First-principles data

* rock-salt ZrN(001) / bcc Mo(110) junction, bottom-to-top order, 4:6 surface-cell match, maximum strain 1.5%, 11° twist between close-packed rows of successive crystals: r2SCAN (remark: an idealized interface) net areal charge density σ$_{Bader}$ of the lower ZrN 1.2 e/nm², Q$_{Bader}$/A of the upper Mo -1.2 e/nm²
* molybdenum thermal ALD on the Mo(110) surface by alternating MoI$_4$ and CH$_3$CH(CH$_3$)OH pulses, doses: 10 Pa for 2 s then 100 Pa for 10 s, with 5 s purges: a mean-field microkinetic model on optB88-vdW//rev-vdW-DF2 (worse than guessing on published processes) (remark: this model missed its lab check; unlimited, CVD-like growth from an endless supply of gas) net per-cycle Mo growth at 300 °C 1.4 atoms/nm², net per-cycle Mo growth at 400 °C 62 atoms/nm²
* CH$_2$(ads) on clean Ir(111), associative (non-dissociative) adsorption at 0.98 nm⁻²: r2SCAN+rVV10 (remark: at best metastable, as a reacted form is lower in r2SCAN+rVV10) E$_{def}$,surf 0.19 eV, adsorbate deformation energy 0.23 eV, interaction energy between the deformed adsorbate and the deformed surface -4.68 eV, non-local van der Waals contribution to the adsorption energy -0.18 eV, ΔZPE_ads 0.19 eV, ω$_{max}$ of the adsorbate (harmonic) 3054 1/cm
* interstitial N at the coincidence interface of tetragonal MoSi2(110) with N-terminated wurtzite AlN(000-1), 0.71 nm² of interface per solute atom, surface cell ratio 4:9, relative rotation 0.1°, residual AlN strain -2.8% / -3.1%: r2SCAN (remark: not checked against measurements; an idealized interface, with no sites tried inside the AlN; the conductor would break within itself first; the fracture surfaces are metastable; includes a transfer of charge that parted faces wouldn't have) free surface segregation energy, bulk MoSi$_2$ interstitial site → AlN fracture surface (negative when surface-bound) -3.11 eV
* the gas-phase reaction HfI4 + Si(OH)(OSiH3)3 → Hf(OSi(OSiH3)3)I3 + HI, second reactant: a molecular model of a lone silanol; surface modeled: silica: ωB97X-D3(BJ) Hf-O bond length in the first product (bond formed by the reaction) 1.90 angstrom, MBO(Hf–O) for the new bond in the first product 1.13, Hirshfeld charge of Hf in the first product 0.54 e, H-I distance (new bond, second product) 1.61 angstrom, Mayer bond order of the second product's new hydrogen–iodine bond 0.99
* gaseous MoCpBr, name: bromo(cyclopentadienyl)molybdenum: ωB97M-V without VV10//ωB97X-D3(BJ) (remark: not checked against measurements) orientationally averaged static electronic polarizability 16.5 Å^3
* O-vacancy defect with NH added, near the a-HfO$_2$/a-InGa$_3$Zn$_2$O$_8$ heterointerface, z = 0.7 Å into amorphous InGa$_3$Zn$_2$O$_8$, with z = 0 at interface 1: HSE06 (remark: one site in one model; a nearby site is lower; a lower state of another sort isn't counted; a lower structure may be missing; the passivant doesn't stay bonded at the defect; includes a wider rearrangement of the stack; not checked against measurements) E$_{bind}$(NH) (relative to the isolated radical, Fermi energy at the VBM of amorphous InGa$_3$Zn$_2$O$_8$, positive if exothermic) 6.65 eV, E$_b$(NH) (free-radical reference, E$_F$ at mid-gap of a-InGa$_3$Zn$_2$O$_8$, positive if bound) 3.79 eV
* thermal ALD of Ni2Si on Ni-terminated δ-Ni2Si(100) (axes b < a < c) from Ni(iPr-amd)2, then Si3H8, doses: 10 Pa for 2 s then 100 Pa for 10 s, with 5 s purges, iPr-amd: N,N'-diisopropylacetamidinate: a mean-field microkinetic model on RPBE//rev-vdW-DF2 (worse than guessing on published processes) (remark: this model missed its lab check; growth from the precursor alone may be false; the model has no sink for the precursor's carbon, so any that stays limits growth; saturation is unsure, as dense layers rebuild the surface; no growth of Ni2Si; that may be false, as this functional puts deposition too far uphill) net per-cycle Ni growth at 400 °C 0.00 atoms/nm², net per-cycle Si growth at 400 °C 0.00 atoms/nm²
* SiClI$_3$ adspecies on the Si termination of TaSi$_2$(10$\bar{1}$2): detailed balance with unit sticking on r2SCAN+rVV10//rev-vdW-DF2 (remark: the same calculation in rev-vdW-DF2 missed its lab check on binding energies) log10(k$_{des}$/s⁻¹) at 200 °C 10.5, log10(k$_{des}$/s⁻¹) at 300 °C 11.6, log10(k$_{des}$/s⁻¹) at 400 °C 12.4
* InGaZnO4 (P2/m), N on O's site, with its cations ordered, on the O site with 2 Ga + 2 Zn neighbours at a mean 1.99 Å, net spin 2 μB at charge +1 and 1 μB at charge 0, in a metastable form at charge 0: r2SCAN (remark: one charge is never the lowest (negative U); such values missed their lab check) effective phonon frequency ħΩ for charge state +1 in the +1/0 configuration coordinate diagram 29 meV, structural relaxation energy of the q = 0 state from the atomic positions of the q = +1 state 0.60 eV, mean number of phonons emitted (Huang–Rhys factor) on relaxing in charge state 0 from the charge +1 geometry 14, effective phonon frequency ħΩ for charge state 0 in the +1/0 configuration coordinate diagram 32 meV, photoluminescence linewidth at 0 K for recombination of a conduction-band electron with the defect in charge state +1 0.41 eV
* the aqueous cleavage of the Si-N bond of Si(NH2)3-NHSiH3 (a cluster model of silicon nitride) by HF with H3O⁺, 3 further explicit waters, etchant at 1 mol/L, its parts already together, associative path: DLPNO-CCSD(T)/CBS//B3LYP-D4 plus ωB97M-V/SMD solvation (remark: this method missed its lab check; probably overstates the barrier, as another protonated group would leave first; another path, with a much lower barrier, may be taken instead; ωB97M-V's Si-N barriers are far below those from measured etch rates) activation free energy at 25 °C (largest rise from the reactants or any earlier minimum) 59.1 kJ/mol, log10(k$_{Eyring}$/s⁻¹) per bond at 25 °C with 1 mol/L pre-associated etchant 2.4
* gallium monoarsenide (GaAs) (#216), Zn substituting for Ga at an intrinsic stacking fault (ISF) on (111), charge state -1: PBEsol on rescaled r2SCAN geometries (VASP) (remark: not checked against measurements; uncertain by about 0.005 eV from the potential step across the fault) dopant segregation energy at the site closest to the fault plane, taken from the side of the polar fault with the lower dopant energy, negative values meaning segregation is favored 0.019 eV, dopant segregation energy at the most favorable site near the fault, taken from the side of the polar fault with the lower dopant energy, negative values meaning segregation is favored 0.007 eV
* aqueous-phase scission of the gallium–oxygen bond in GaF$_2$(H$_2$O)-OGa(OH)$_2$(H$_2$O) (a molecular model for Ga$_2$O$_3$) by the HF$_2$⁻ ion, 3 added explicit waters, c(etchant) = 1 mol/L, via initial addition of the new group to the metal: PBE0-D3(BJ)/SMD//B3LYP-D4 (remark: this method missed its lab check; includes the metal's uptake of water; the metal may hold too few waters; forms with a further bridge, which can be much lower, were left out) Gibbs free energy of association of the separated reactants into the reactant complex at 25 °C -12.3 kJ/mol, free energy of TS1 (Ga–F formation with H transfer) relative to the isolated reactants at 25 °C 0.1 kJ/mol, ΔG of the first intermediate (bond unbroken, new non-aqua ligand on the metal) vs. separated reactants at 25 °C -20.3 kJ/mol, Gibbs energy of the Ga–F bond-forming transition state (TS2) at 25 °C measured from the reactants at infinite separation -3.4 kJ/mol, free energy of intermediate 2, with the bond unbroken and a new non-aqua ligand on the metal centre, relative to the isolated reactants at 25 °C -34.1 kJ/mol, free energy of the third transition state (Ga-O bond breaking) with respect to the isolated reactants at 25 °C -14.2 kJ/mol
* He–W pair (neutral atoms, isolated), lowest state found, E(AB) − E(A) − E(B): scalar-relativistic Hartree-Fock (remark: not checked against measurements) energy relative to the separated atoms at R = 0.1 Å 9149.4 eV, energy relative to the separated atoms at R = 0.125 Å 6257.9 eV, energy relative to the separated atoms at R = 0.15 Å 4475.9 eV, energy relative to the separated atoms at R = 0.2 Å 2481.7 eV, energy relative to the separated atoms at R = 0.25 Å 1503.7 eV, energy relative to the separated atoms at R = 0.3 Å 981.0 eV
* Σ51 (772)[1-10] symmetric tilt grain boundary in bcc Nb: RPBE (remark: the same calculation in r2SCAN missed its lab check; may depend on the cell's size) excess energy of the grain boundary per unit area 1.028 J m⁻²
* pristine p(2×2)-reconstructed Si(100) with buckled dimers, O atom (bonded to C; 4.2 Å above the adsorbate-free surface's top heavy atom; one of 3 alike) of intact adsorbed Mo(CO)6, adsorbed at an areal density of 0.85/nm²: r2SCAN ΔSCF on r2SCAN+rVV10 geometries (remark: not checked against measurements; at best metastable, as a reacted form is lower) initial-state part of the O 1s shift (relative to O bonded to C in gaseous hexacarbonylmolybdenum) 0.18 eV
* nickel disilicide (NiSi$_2$), open [11$\bar{2}$] step on the (111) surface, fluorite structure, unreconstructed, terrace ending in a whole Si-Ni-Si layer, one layer high, from the vicinal (021) surface with terraces 3.8 Å wide, third lowest-energy edge termination in PBEsol at midway chemical potentials, whose least coordinated atom is Si with 4 neighbours, stoichiometric, for the Ni atom with 7 neighbours within 2.80 Å: PBEsol displacement Δz from the ideal bulk site along the outward normal of the vicinal surface -0.06 angstrom, mean signed deviation of bond lengths from their bulk values -0.3 %, centre of gravity of the occupied d states referenced to the Fermi energy -3.09 eV
* amorphous multicomponent oxide with In, Ga and Zn cations in a mole ratio of 4:1:1, In atom (bonded to 6 O; 3.61 Å from the defect) at an O vacancy holding two H (charge +2; as one H on metal and a hydroxyl; the missing O was bonded to 4 In; nearest metals In at 2.1 Å, In at 2.2 Å, In at 2.3 Å, In at 2.7 Å and In at 3.6 Å): LAK on r2SCAN geometries (remark: such values missed their lab check, which had only other elements; a learned potential made the glass; includes a lasting rearrangement of the glass) indium-115 quadrupolar coupling C_Q 179 MHz
* gas-phase ligand-exchange reaction AlF$_3$ + Si$_2$H$_6$ → AlHF$_2$ + SiH$_3$SiH$_2$F: ωB97M-V//ωB97X-D3(BJ) (remark: not checked against measurements) enthalpy of reaction at 298 K 45.6 kJ/mol, Gibbs free energy change for the reaction at 100 °C and 1 bar 36.9 kJ/mol, Gibbs free energy change for the reaction at 200 °C and 1 bar 34.7 kJ/mol, Gibbs free energy change for the reaction at 300 °C and 1 bar 32.6 kJ/mol, Gibbs free energy change for the reaction at 400 °C and 1 bar 30.5 kJ/mol
* Mo_i in amorphous TiO$_2$, charge +4 e, most stable site in each amorphous cell, cell-averaged: r2SCAN (remark: a learned potential made the glass; charge or spin leaves the guest in some cells) Q$_B$(Mo) 2.42 e, total magnetization 2 Bohr magnetons
* amorphous indium-zinc oxide (1:1 In:Zn), O atom (bonded to 2 In and 2 Zn; 3.56 Å from the defect) at an O vacancy (charge +2; the missing O was bonded to 1 In and 3 Zn; nearest metals Zn at 1.9 Å, In at 2.1 Å, Zn at 2.2 Å, Zn at 3.1 Å and Zn at 3.2 Å): HSE06 on r2SCAN geometries (remark: such values missed their lab check; a learned potential made the glass) C_Q(¹⁷O) 1.24 MHz
* WF$_6$ + H$_2$O$_2$ → W(OOH)F$_5$ + HF protolysis transition state in the gas phase, along the singlet reaction coordinate: ωB97X-D3(BJ) r_W–F (breaking bond) 2.25 angstrom, breaking-bond W-F MBO 0.40, r_H–O (breaking bond) 1.37 angstrom, breaking-bond H-O MBO 0.28, forming W–O bond length 2.08 angstrom, Mayer bond order between the bond-forming W and O atoms 0.81
* clean (111) surface of copper in comparison with amorphous SiO$_2$ bearing 4.1 OH per square nanometer, initial uptake of pentakis(dimethylamido)tantalum after the inhibitor acetic acid (100 Pa; a layer with a one-molecule gap in each cell wherever it stays), p$_{precursor}$ = 10 Pa: transition-state theory on rev-vdW-DF2//r2SCAN+rVV10 (no better than guessing on published processes) (remark: this method missed its lab check on sticking probabilities; first steps on ideal surfaces, not a film's selectivity; one patch of a glass that a learned potential made; the limits are for a further step that takes 1 s or no time; the slab has a lower form; this approach missed its lab check on selectivity; uptake on Cu(111) is rough; uptake on SiO2 is rough) log10 uptake-rate ratio, Cu(111) over SiO$_2$, at 150 °C (lower bound) -14.0, upper bound of log_10(r_Cu(111)/r_SiO$_2$), r = uptake rate, at 150 °C -12.4
* α-quartz SiO2 (P3221), Pb on Si's site: DD-RSH-CAM minimum Pb–O interatomic distance in charge state +2 1.96 angstrom, off-center displacement of Pb (charge state +2) 1.54 angstrom, minimum Pb–O interatomic distance in charge state +1 1.92 angstrom, off-center displacement of Pb (charge state +1) 0.68 angstrom, minimum Pb–O interatomic distance in charge state 0 1.97 angstrom, off-center displacement of Pb (charge state 0) 0.14 angstrom
* polar orthorhombic (Pca21) ZrO2, stress-free: r2SCAN mean static dielectric constant at fixed strain 25.8, static dielectric constant along the long a axis at fixed strain 21.9, constant-strain static dielectric constant, b-axis component 28.1, clamped static relative permittivity along the polar axis c 27.6
* bare ($\bar{1}$11) surface of monoclinic HfO$_2$, surface Hf atom (bonded to 6 O, and to Cl of the adsorbate; 1.4 Å below the adsorbate-free surface's top heavy atom; one of 3 alike) beside intact adsorbed TiCl4, adsorbed at an areal density of 0.76/nm²: r2SCAN ΔSCF on r2SCAN+rVV10 geometries (remark: its lab check passed, but had no case like this; its calibration, in a metal, may not carry over; less sure for a transition metal in a compound) Hf 4f7/2 XPS binding energy referred to the vacuum level of the surface before adsorption and calibrated to a single measured peak 21.71 eV
* gas-phase dissociation AlCl(NEtMe) → AlCl + NEtMe: ωB97M-V//ωB97X-D3(BJ) (remark: not checked against measurements) bond dissociation energy D_0 1.65 eV
* gaseous MoH4: ωB97M-V//PBE0-D3(BJ) multiplicity of the most stable spin state 3
* amorphous indium-zinc oxide (2:1 In:Zn), O atom (bonded to 2 In and 2 Zn; 3.82 Å from the defect) at interstitial H (charge -1; as a hydroxyl; nearest metals In at 2.3 Å, Zn at 2.3 Å, In at 2.4 Å, In at 2.5 Å and In at 2.9 Å): r2SCAN (remark: such values missed their lab check; a learned potential made the glass; it may ionize in a larger cell; metals trap two of the electrons, and in HSE06 such forms are almost never as stable as charge +1; includes a lasting rearrangement of the glass) C_Q(¹⁷O) 3.87 MHz, asymmetry η$_Q$ of the quadrupole coupling tensor 0.27
* S adatom defect in free-standing monolayer GaS: r2SCAN+rVV10 + SOC (remark: the same atoms are lower as another defect; such values missed their lab check) E(1-/2-) - E$_{VBM}$ 3.40 eV, E$_{CBM}$ - E(1-/2-) -0.59 eV, defect level ε(-1/-2) with respect to the vacuum level -3.10 eV
* tantalum heminitride (Ta$_2$N) (#162), titanium impurity atoms dissolved, Δμ$_i$ ≤ 0 and vacancy E$_f$ ≥ 0 as the only bounds on the rich limits, no limits from other compounds: RPBE on r2SCAN geometries (remark: the same calculation in r2SCAN missed its lab check) equilibrium activation energy Q for diffusion via Ta vacancies in the Ta-rich limit, measured from its lowest-energy site 5.62 eV, N-rich equilibrium activation enthalpy of diffusion via V_Ta, with its most stable site as the zero of energy 4.45 eV
* Ga dangling bond (backed by three As) with Si in place of the Ga near the interface of Al2O3 on In0.5Ga0.5As(110), 0.8 Å into the In$_{0.5}$Ga$_{0.5}$As from interface 2, lower (110) face of In$_{0.5}$Ga$_{0.5}$As against Al$_2$O$_3$: r2SCAN (remark: one site in one model; not checked against measurements) passivation reaction energy (negative if exothermic) exchanging atoms with Si and α-Ga (Fermi level at mid-gap of In0.5Ga0.5As) 1.22 eV